First-principles data

compound & space group & system & functional & remark & result \\
\hline
α-cristobalite SiO$_{2}$(101) slab terminated by 4.9 single Si–OH groups per nm² of surface & - & etch step (*CH2)SiF2(CH3) + HCl(g) → *CH3 + SiClF2(CH3)(g) (HCl breaking the last Si-C back bond), 1.63 nm² cell & transition-state theory on HSE06-D3(BJ)//r²SCAN+rVV10 & r2SCAN+rVV10 missed its lab check on barriers & log10 of the forward rate per vacant site (s⁻¹) from the gas at a reactant partial pressure of 1 Torr and 25 °C -22.4; log10 of the forward rate per vacant site (s⁻¹) from the gas at a reactant partial pressure of 1 Torr and 250 °C -11.7; log10 of the forward rate per vacant site (s⁻¹) from the gas at a reactant partial pressure of 1 Torr and 600 °C -6.0; log10 of the rate constant in s⁻¹ for passage from the adsorbed state through the TS at 25 °C -19.7; log10 of the rate constant in s⁻¹ for passage from the adsorbed state through the TS at 250 °C -6.0; log10 of the rate constant in s⁻¹ for passage from the adsorbed state through the TS at 600 °C 1.2 \\
the reaction Ru(cymene)(chd)* + O* → Ru(cyclo[CH2CHCHCHCHCH])(cymene)* + OH* on Ru(10-11) & - & chd: 1,3-cyclohexadiene, cymene: p-cymene & r²SCAN+rVV10//rev-vdW-DF2 & the same calculation in rev-vdW-DF2 missed its lab check & E$_{act}$ vs. separately adsorbed reactants 1.99 eV \\
Ge(001)-(2×1):Cl surface, apart from the reacting sites & - & reaction SiCl2(g) → SiCl2* (addition to dangling bonds; the Si atom bridges the two sites) at the two atoms of one dimer (bare Ge and bare Ge), 2.56 nm² cell & r²SCAN+rVV10 & - & change in zero-point energy from the separated reactants to the product 0.07 eV \\
HfZrO4 & P-1 & B on Zr's site, an ordered alloy & r2SCAN & - & N$_{unpaired}$ (q = +3) 0.0; N$_{unpaired}$ (q = 0) 1; N$_{unpaired}$ (q = -1) 0.0 \\
clean (010)-oriented NiSi surface (Pnma convention, b shorter than a and c) & - & C atom (in CH3; bonded to 3 H, and to Si of the surface) of reacted AlMe2Cl (split into CH3AlCl (on Ni and Si) and CH3 (on Si)), coverage 0.89 per nm² & RPBE ΔSCF on r²SCAN+rVV10 geometries & its lab check passed, but had no case like this; the thin slab distorts; the surface is metastable, as it has a lower form; other products may be lower & C 1s binding energy (referenced to the Fermi level, calibrated to one measured line) 283.58 eV \\
tetragonal (P42/nmc) Hf0.5Zr0.5O2 with La on 3.12% of the cation sites, Y on 3.12% of the cation sites and compensating vacancies on 1.56% of the O sites & - & stress-free, one quasi-random Hf15Zr15LaYO63 cell & r²SCAN+rVV10 & the tetragonal cell is distorted, and is tetragonal only on average & ECN of La 7.6; mean bond length around La 2.468 angstrom; ECN of Hf 6.5; mean bond length around Hf 2.129 angstrom; ECN of Zr 6.7; mean bond length around Zr 2.153 angstrom \\
N monomer on bare GaN(10$\bar{1}$0) & - & - & HSE06//r²SCAN+rVV10 & the same calculation in r2SCAN+rVV10 missed its lab check on barriers; the adatom is metastable, as it's lower once it enters or rearranges the surface & adatom migration barrier for hopping in the most favorable direction 1.616 eV \\
exchange equilibrium [WO$_{2}$(HPO$_{4}$)(OH)$_{2}$(H$_{2}$O)]^2- + H$_{3}$PO$_{4}$ <=> [WO$_{2}$(HPO$_{4}$)(H$_{2}$PO$_{4}$)(OH)(H$_{2}$O)]^2- + H$_{2}$O in aqueous medium & - & ligand, in any protonation state: phosphate & r²SCAN-D4/SMD//B3LYP-D4 with 12 explicit outer waters & not checked against measurements, and ωB97M-V/SMD's mean absolute error on binding constants is 1.8 log units & log K value for the reaction at 25 °C 1.6 \\
H at an interstitial site in amorphous In-Ga-Zn oxide (In:Ga:Zn = 1:1:2 at. ratio) & - & charge -1, as a hydroxyl whose O is bonded to Ga at 2.04 Å, Zn at 2.12 Å, Zn at 2.16 Å, with the next O 2.32 Å from H & r2SCAN & a learned potential made the glass; this method's wavenumbers just missed their lab check & ω(O-H), harmonic stretch 3684 cm-1; d_O-H 0.969 angstrom; Bader charge of the hydrogen atom 0.54 e \\
amorphous In-Ga oxide (In:Ga = 1:2) & - & Ga atom (bonded to 4 O at 1.82 to 1.90 Å) (the higher in coupling of 2 such), defect-free, quenched sample 2 & LAK on r²SCAN geometries & such values missed their lab check; a learned potential made the glass & quadrupole interaction constant C_Q of the ⁷¹Ga nucleus -12.9 MHz \\
HfO2 & Pca21 & S on O's site, on the 4a site with 3 Hf + 1 O neighbours at a mean 2.21 Å & G0W0 from r²SCAN + r²SCAN relaxation energies & an unsure finite-size correction; the host's gap may be too narrow; not converged with the cell's size; not checked against measurements & transition level ε(2+/4+) measured from the VBM 1.15 eV \\
beta-Si$_{3}$N$_{4}$ & - & yttrium atom occupying a silicon lattice site, charge -2, spin 1/2, about Cs symmetry, nucleus: Si with 4 N at 1.72 to 1.73 Å, 7.39 Å from the atom with the most spin & HSE06 & this charge is never the stable one; the isotropic part lacks core polarization & ²⁹Si HFC A$_{xx}$ (principal value of smallest magnitude) -9.58 MHz; ²⁹Si A-tensor principal component of second-largest magnitude -9.67 MHz; ²⁹Si A-tensor eigenvalue of greatest magnitude -11.3 MHz \\